crystal & symmetry & system & measured & theory & remark & result \\
\hline
Cu & Fm-3m & (111) surface, 8.4 Å film & - & PW91 & - & density of states within about 0.2 eV of the Fermi level 0.343 states/eV per atom \\
ordered Ge$_{0.5}$Si$_{0.5}$O$_{2}$ & Cmmm & N at the O position (next to 1 Ge and 2 Si), +1% equibiaxial strain parallel to (001), a {001} plane of the underlying tetragonal lattice, N doping level 6.25% & - & PBEsol & - & lattice constant a 6.145 Å; lattice constant b 6.202 Å; lattice constant c 2.794 Å; mean distance from the doped site to its 3 nearest neighbours 1.873 Å; change in volume per atom 0.519 % \\
Sn$_{2}$PbMg$_{3}$Se$_{6}$ & C2/m & - & - & PBEsol & - & theoretical band gap 0.48 eV \\
SrPdCdGa2 & Cmme & Mg substituting for Cd, 1 in 6 & - & PBEsol & - & substitution energy 0.01 eV \\
CrCoCu & Imm2 & (010) surface, 8.7 Å slab & - & PBEsol & doubtful & mean distance to the nearest neighbour 2.394 Å; distance between the film's outermost nuclei 7.275 Å; shortest distance between two atoms 2.322 Å \\
ordered In$_{0.5}$Ga$_{0.5}$As & P3m1 & - & In0.5Ga0.5As (alloy, F-43m): band gap 0.81 eV & r2SCAN0 & - & theoretical smallest direct gap 1.414 eV \\
Sc2YN3 & P-3m1 & (10-10) surface, 8.5 Å film & - & PBEsol & - & mean distance to the nearest neighbour 2.093 Å; distance between the film's outermost nuclei 6.961 Å; shortest distance between two atoms 1.983 Å \\
rock-salt LiCl & Fm-3m & (110) surface, 12.6 Å film & - & PBEsol & - & electron affinity 1.49 eV \\